Simulation summary

Calculations on the reaction HCOOH* → HCOO* + H* on Mo(110) precovered with 2.3 acac per nm² (1.75 nm² cell, acac: acetylacetonate) with harmonic transition-state theory on RPBE//rev-vdW-DF2 (remark: the layer has a lower arrangement that the search missed; the reactant is unbound in this method, so this means little) yield a log10(k1/s⁻¹), forward step, T = 200 °C of 9.7, a log10(k1/s⁻¹), forward step, T = 300 °C of 10.3 and a log10(k1/s⁻¹), forward step, T = 400 °C of 10.7.